First-principles data

## AlN, (Sc(Al) + Va(Al)) complex, M_tot = 1 μ_B at q = -2, M_tot = 0 μ_B at q = -3, metastable state at q = -2
DD-r2SCAN results
remark: such barriers missed their lab check, and real ones can be far lower
classical activation energy for electron capture at charge -2, from the CC diagram: 1.78 eV
activation barrier for capture of an electron at charge -2, Marcus model: 1.70 eV
Marcus-theory energy barrier to hole capture, initial charge -3: 1.71 eV

## beta-Ga2O3, (C(O) + Va(O)) complex, at O sites with 4 Ga neighbors (average 2.01 Å) and 3 Ga neighbors (average 1.87 Å), spin moment 1 μB in the +3 charge state and 0 μB in the +2 charge state
HSE06 results
remark: one charge is never the lowest (negative U); the pair isn't bound at some charges; the host also self-traps holes; such barriers missed their lab check, and real ones can be far lower
classical hole capture barrier at charge +2 from the configuration coordinate diagram: 0.00 eV
Marcus-theory energy barrier to hole capture, initial charge +2: 0.00 eV

## 4H-SiC (space group P63mc), Mg on Si's site next to interstitial H, on the quasi-cubic site of Si, net spin 2 μB at charge +1 and 1 μB at charge 0, in a metastable form at charge +1
r²SCAN results
remark: one charge would lose its carrier to a band; such barriers missed their lab check, and real ones can be far lower
classical hole capture barrier at charge 0 from the configuration coordinate diagram: 0.05 eV
Marcus-theory energy barrier to hole capture, initial charge 0: 0.05 eV

## GaP, Hf(Ga) defect, spin state with total moment 1 μB for defect charge 0 and 2 μB for defect charge -1
HSE06 results
remark: such barriers missed their lab check, and real ones can be far lower
classical activation energy for electron capture at charge 0, from the CC diagram: 0.02 eV
activation barrier for capture of an electron at charge 0, Marcus model: 0.02 eV

## hexagonal La2O3, Fe(La) defect, spin state with total moment 6 μB for defect charge +1 and 5 μB for defect charge 0
HISS results
remark: the host also self-traps holes; from an extrapolated curve; such barriers missed their lab check, and real ones can be far lower
classical hole capture barrier at charge 0 from the configuration coordinate diagram: 0.00 eV

## monoclinic ZrO2 (space group P21/c), Ti on Zr's site, net spin 1 μB at charge +1 and 0 μB at charge 0
HSE06 results
remark: the same atoms are lower as another defect; the host also self-traps holes; from an extrapolated curve; such barriers missed their lab check, and real ones can be far lower
classical hole capture barrier at charge 0 from the configuration coordinate diagram: 0.12 eV
Marcus-theory energy barrier to hole capture, initial charge 0: 0.13 eV

## monoclinic HfO2 (space group P2_1/c), (Si(Hf) + W(Hf)) complex, M_tot = 1 μ_B at q = +1, M_tot = 2 μ_B at q = 0, metastable state at q = 0
HSE06 results
remark: such barriers missed their lab check, and real ones can be far lower
classical activation energy for electron capture at charge +1, from the CC diagram: 0.15 eV
activation barrier for capture of an electron at charge +1, Marcus model: 0.14 eV

## GaAs, Ta(Ga) defect, spin state with total moment 0 μB for defect charge +2 and 1 μB for defect charge +1
HSE06 results
remark: such barriers missed their lab check, and real ones can be far lower
classical hole capture barrier at charge +1 from the configuration coordinate diagram: 0.00 eV
Marcus-theory energy barrier to hole capture, initial charge +1: 0.00 eV

## GaN, (Cd(Ga) + Cd(Ga)) complex, spin state with total moment 2 μB for defect charge 0 and 1 μB for defect charge -1
HISS results
remark: the carrier changes its orbital on the way; from an extrapolated curve; such barriers missed their lab check, and real ones can be far lower
classical hole capture barrier at charge -1 from the configuration coordinate diagram: 0.01 eV

## HfZrO4 (space group Pc), N on O's site, on the O site with 2 Hf + 2 Zr neighbours at a mean 2.19 Å, and after taking an electron on the O site with 2 Hf + 2 Zr neighbours at a mean 2.19 Å, net spin 0 μB at charge +5 and 1 μB at charge +4, in a metastable form at charge +4
HISS results
remark: it has rearranged away from the named sites; one charge is never the lowest (negative U); an unsure charge correction; the carrier changes its orbital on the way; a lower structure may be missing; the host also self-traps holes; such barriers missed their lab check, and real ones can be far lower
classical hole capture barrier at charge +4 from the configuration coordinate diagram: 2.50 eV
Marcus-theory energy barrier to hole capture, initial charge +4: 1.70 eV

## α-quartz GeO2 (space group P3_121), Mg(Ge) defect, spin state with total moment 1 μB for defect charge +1 and 0 μB for defect charge 0
r²SCAN results
remark: it has rearranged away from the named sites; the same atoms are lower as another defect; from an extrapolated curve; such barriers missed their lab check, and real ones can be far lower
classical hole capture barrier at charge 0 from the configuration coordinate diagram: 0.00 eV

## InGaZnO4 (space group P2/m), F on O's site next to Li on Zn's site, with its cations ordered, on the O site with 3 In + 1 Zn neighbours at a mean 2.12 Å, net spin 1 μB at charge +1 and 0 μB at charge 0, in a metastable form at charge +1
HISS results
remark: such barriers missed their lab check, and real ones can be far lower
classical activation energy for electron capture at charge +1, from the CC diagram: 0.62 eV

## anatase (TiO2), Cr(Ti) defect, spin state with total moment 1 μB for defect charge +1 and 2 μB for defect charge 0
HSE06 results
remark: such barriers missed their lab check, and real ones can be far lower
classical activation energy for electron capture at charge +1, from the CC diagram: 0.31 eV
activation barrier for capture of an electron at charge +1, Marcus model: 0.34 eV

## MgO (space group Fm-3m), Pd on Mg's site, net spin 1 μB at charge -1 and 0 μB at charge -2
HISS results
remark: such barriers missed their lab check, and real ones can be far lower
classical activation energy for electron capture at charge -1, from the CC diagram: 0.02 eV
activation barrier for capture of an electron at charge -1, Marcus model: 0.02 eV

## diamond (C), N(C) defect, spin state with total moment 0 μB for defect charge +1 and 1 μB for defect charge 0
r²SCAN results
remark: the carrier changes its orbital on the way; from an extrapolated curve; such barriers missed their lab check, and real ones can be far lower
classical activation energy for electron capture at charge +1, from the CC diagram: 0.00 eV

## zinc-blende ZnS (space group F-43m), Au on Zn's site, net spin 1 μB at charge 0 and 0 μB at charge -1
DD-r2SCAN results
remark: from an extrapolated curve; such barriers missed their lab check, and real ones can be far lower
classical hole capture barrier at charge -1 from the configuration coordinate diagram: 1.03 eV